First-principles data

Q: What does PBE give for titanium(IV) carbide (TiC) in Fm-3m, #225 (at the lattice parameters of HfC)?
A: The electronic density of states near the Fermi level (within about 0.2 eV) is 0.177 states/eV per atom and the average electron speed at the Fermi level is 5.312 10⁵ m/s.

Q: What does vdW-DF2 give for TiOsP in P-62m (-1% biaxial strain in the (10-10) plane) (remark: doubtful: the average over energy may be far from the value at the Fermi level itself, and can even change the other way)?
A: The electronic density of states near the Fermi level (within about 0.2 eV) is 0.769 states/eV per atom.